{"compound": "gallium-doped Al0.83Sc0.17N, hexagonal BN-like polymorph with planarity enforced, 16.7% cation-site doping", "system": "stress-free, one quasi-random Al32Sc8Ga8N48 cell", "method": "r2SCAN meta-GGA", "a [Å]": 3.368, "unit-cell dimension along the c axis [Å]": 4.297}
{"compound": "non-crystalline In–Ga–Zn oxide with [In]:[Ga]:[Zn] = 3:1:2", "system": "O atom (bonded to 2 In and 1 Ga; 3.13 Å from the defect) at an O vacancy holding one H (charge +1; as H on metal; the missing O was bonded to 1 In and 3 Zn; nearest metals Zn at 2.0 Å, In at 2.1 Å, Zn at 2.4 Å, Zn at 2.5 Å and Zn at 3.4 Å)", "method": "r2SCAN meta-GGA", "remark": "not checked against measurements; a learned potential made the glass; without the cell's charged background, about 0.2 eV higher per unit of positive charge; with the core hole its sign may differ", "initial-state ΔBE(O 1s) vs. the O mean in the defect-free film [eV]": 0.07, "defect-induced initial-state shift in the O 1s binding energy of the same atom [eV]": 0.08}
{"compound": "bare RuAl (110) substrate", "system": "surface Ru atom (bonded to 6 Al and 4 Ru, and to Sn of the adsorbate; level with the adsorbate-free surface's top heavy atom) beside reacted Sn(NMe2)4 (split into C6H18N3Sn (on Al and Ru) and C2H6N (on Al and Ru)), coverage 1.00 per nm²", "method": "r2SCAN ΔSCF on r2SCAN+rVV10 geometries", "remark": "its lab check passed, but had no case like this; its calibration, in a metal, may not carry over; other products may be lower", "ruthenium 3d5/2 electron binding energy below the Fermi level after calibration against a single experimental peak [eV]": 278.80}
{"compound": "gas-phase dissociative electron attachment e⁻ + tmeda → CH3NCH2CH2N(CH3)2 + CH3⁻", "system": "parent molecule: tetramethylethylenediamine", "method": "r2SCAN-D4//ωB97X-D3(BJ)", "remark": "not checked against measurements", "reaction threshold energy from thermochemistry at 0 K [eV]": 2.98}
{"compound": "free-standing ZrO2 slab (parent phase: monoclinic P21/c, orientation: (111), cation layers: 5)", "system": "with 1 × (3 O replaced by 2 N) on each face per 49 Å² cell", "method": "LDA on r2SCAN+rVV10 geometries", "remark": "not checked against measurements", "specific surface energy (mean of both faces, relative to the crystal and free NH3 and H2O at 0 K) [J/m^2]": 3.17, "relative energy (references: monoclinic P21/c bulk, free NH3 and free H2O, 0 K) [meV per cation]": 977.9, "ΔE_rxn for the bare film reacting with NH3 to release H2O, per 3 O exchanged for 2 N (negative = exothermic) [eV]": 5.094, "magnitude of the vacuum potential step across the slab [eV]": 0.00}
{"compound": "the reaction star-C4* → CCC* + C* on Al-terminated θ-CuAl2(001)", "system": "star-C4: three bare carbon atoms around a fourth", "method": "optB88-vdW//rev-vdW-DF2", "remark": "not checked against measurements; the surface itself rearranges", "ΔE of reaction with adsorbates at infinite separation [eV]": -1.08}
{"compound": "elementary step CH3C(CH2)CHC(CH2)(CH3)O* + * → CH3C(CH)CH2* + CH3C(CH2)O* on Ru(10-15)", "method": "optB88-vdW//rev-vdW-DF2", "remark": "not checked against measurements", "ΔE of reaction with adsorbates at infinite separation [eV]": -0.65}
{"compound": "electron-impact dissociative attachment of AlHF2 gas forming AlHF and F⁻", "method": "CCSD(T)//ωB97X-D3(BJ)", "remark": "not checked against measurements", "reaction threshold energy from thermochemistry at 0 K [eV]": 3.48}
{"compound": "the reaction MoF4* → MoF3* + F* on Mo/N-terminated β-Mo2N(001)", "method": "rev-vdW-DF2", "remark": "this method puts whole depositions too far uphill", "ΔE of reaction with adsorbates at infinite separation [eV]": 0.27}
{"compound": "diamond cubic Si", "space_group": "Fd-3m", "system": "In on Si's site next to interstitial Si, in its lowest form at each charge", "method": "HSE06 hybrid DFT", "(+1/0) charge transition level above the VBM at -1.5% hydrostatic volume change [eV]": 1.093, "(+1/0) charge transition level above the VBM at +1.5% hydrostatic volume change [eV]": 1.109, "thermodynamic transition level (+1/0) relative to the valence band maximum, uniaxial stress along [110] giving -1% strain, energetically preferred orientation [eV]": 1.024}
{"compound": "gas-phase dissociative electron attachment e⁻ + ScMe2(OH) → ScMe(OH) + CH3⁻", "method": "B2GP-PLYP-D3(BJ)//ωB97X-D3(BJ)", "remark": "not checked against measurements", "reaction threshold energy from thermochemistry at 0 K [eV]": 2.95}
{"compound": "fluorinated monoclinic HfO2(-111) surface at a F coverage of 18.3 nm⁻²", "system": "reaction Hf(acac)* + F* + Hacac(g) → Hf(acac)2* + HF(g) at a top Hf atom (originally bonded to already come out onto the surface, 6.3 Å from its site, and has 6 F), in a rebuilt form of the surface, 1.31 nm² cell", "method": "RPBE//r2SCAN+rVV10", "remark": "not checked against measurements; the surface has many rebuilt forms, and lower ones may exist; the surface is metastable, as it has a lower form", "reaction energy of ligand uptake [eV]": 0.27}
{"compound": "an isolated pair of neutral Ar and Ba atoms", "system": "lowest electronic state found, classical scattering by the repulsive part of the potential, Ba striking Ar at rest, by laboratory energy", "method": "scalar-relativistic r2SCAN", "remark": "not checked against measurements", "nuclear stopping cross section per target atom at a projectile energy of 444 eV [eV Å²]": 799, "nuclear stopping cross section per target atom at a projectile energy of 1331 eV [eV Å²]": 1380, "nuclear stopping cross section per target atom at a projectile energy of 4438 eV [eV Å²]": 2230, "nuclear stopping cross section per target atom at a projectile energy of 13313 eV [eV Å²]": 3260}
{"compound": "hafnon (HfSiO4)", "system": "yttrium substitutional on hafnium", "method": "DD-RSH-CAM", "remark": "a lower state may be missing; a further charge may be stable; this method missed its lab check", "lowest charge state that is stable [e]": -1}
{"compound": "vacancy-compensated antipolar Pbca-HfO2 (12.5 cation% Al, 6.25 cation% Ge, 3.12% of O sites vacant)", "system": "stress-free, one quasi-random Hf26Al4Ge2O62 cell", "method": "r2SCAN+rVV10", "cell volume divided by the number of cation sites [Å^3]": 32.13}
{"compound": "low-density amorphous structure of InGaZnO4 at 5.24 grams per cubic centimetre", "system": "defect-free, quenched sample 1", "method": "HSE06 ΔSCF on r2SCAN geometries", "remark": "such values missed their lab check; a learned potential made the glass", "shift in the average binding-energy separation (O 1s minus In 3d) with respect to crystalline In2O3 [eV]": 0.09, "shift in mean XPS binding energy difference (O 1s − Ga 2p), referenced to crystalline β-phase Ga2O3 [eV]": -0.28, "shift in the average binding-energy separation (O 1s minus Zn 2p) with respect to crystalline ZnO [eV]": -0.40}
{"compound": "zincblende GaAs", "system": "hydrogen interstitial complexed with a hydrogen interstitial, charge 0, Cs but nearly D2d symmetry, local vibrational mode: the 2nd highest of 4, mainly a rattling of the whole H2 molecule", "method": "r2SCAN meta-GGA", "fraction of the mode's kinetic energy on one of the two H atoms of the defect": 0.54, "E_kin(atom)/E_kin(mode) for the other of the two H atoms in the defect": 0.45, "angular deviation from ⟨100⟩ of the motion of one atom of the defect's hydrogen pair [deg]": 21}
{"compound": "zincblende BP", "space_group": "F-43m", "system": "titanium interstitial", "method": "G0W0@r2SCAN + r2SCAN relaxation energies", "remark": "a lower state may be missing; less sure for a partly filled d or f shell; not converged with the cell's size; not checked against measurements", "acceptor level (0/-1) above Ev [eV]": 1.77}
{"compound": "the gas-phase reaction Al(nPr)Cl2 → AlCl2 + nPr", "method": "r2SCAN-D4//PBE0-D3(BJ)", "remark": "not checked against measurements", "enthalpy of bond dissociation at 298 K [kJ mol⁻¹]": 301.6}
{"compound": "gaseous V(SH)", "system": "name: (sulfanyl)vanadium", "method": "ωB97M-V//ωB97X-D3(BJ)", "multiplicity of the electronic ground state": 5}
{"compound": "monoclinic (P21/c) HfO2 with Y on 3.12% of the cation sites, Sc on 3.12% of the cation sites and compensating vacancies on 1.56% of the O sites", "system": "stress-free, one quasi-random Hf30YScO63 cell", "method": "r2SCAN+rVV10", "mean Bader charge on Y atoms [e]": 2.24, "mean Bader charge on Hf atoms [e]": 2.72, "mean Bader charge on Sc atoms [e]": 2.09, "mean Bader charge on O atoms [e]": -1.36}
{"compound": "molybdenum silicide Mo5Si3", "space_group": "I4/mcm", "system": "chlorine interstitial", "method": "RPBE", "remark": "not checked against measurements; a host atom left its site as it relaxed", "formation energy above that of the most favorable Cl site, at the Mo-rich extreme where the formation energy of a native defect falls to zero [eV]": 3.30, "formation energy above that of the most favorable Cl site, at the Si-rich extreme where the formation energy of a native defect falls to zero [eV]": 3.29, "relative formation energy of Cl (most stable site = 0) at chemical potentials midway between the two limits [eV]": 2.81}
{"compound": "OH-terminated m-HfO2(-111) (terminal OH: 2.3 nm⁻², bridging OH: 2.3 nm⁻²)", "system": "surface Hf atom (bonded to 7 O; 1.9 Å below the adsorbate-free surface's top heavy atom) beside reacted F2 (split into 2 × F (on Hf)), coverage 0.76 per nm²", "method": "r2SCAN ΔSCF on r2SCAN+rVV10 geometries", "remark": "its lab check passed, but had no case like this; other products may be lower; less sure for a transition metal in a compound", "Hf 4f7/2 CLS relative to the substrate component [eV]": 0.27, "Hf 4f7/2 initial-state shift vs. the substrate line [eV]": 0.12, "final-state component of the Hf 4f7/2 CLS (referenced to the substrate line) [eV]": 0.15}
{"compound": "H2O2-mediated Ge–O bond scission in the GeO2 model cluster Ge(OH)F2-OGe(OH)3 in water without cleavage of the etchant's O–O bond", "system": "3 further explicit waters, etchant at 1 mol/L, associative path", "method": "ωB97M-V/SMD//B3LYP-D4", "remark": "this method missed its lab check", "ΔG‡ component at 25 °C from the electronic energy in vacuum [kJ mol⁻¹]": 59.3, "solvation part of ΔG_act (continuum model, T = 25 °C) [kJ mol⁻¹]": -25.4, "ΔZPE‡ at 25 °C [kJ mol⁻¹]": -6.2, "thermal contribution to the activation enthalpy (excluding zero-point energy) at 25 °C [kJ mol⁻¹]": -0.8, "−TΔS contribution to ΔG‡ at 25 °C [kJ mol⁻¹]": 2.0}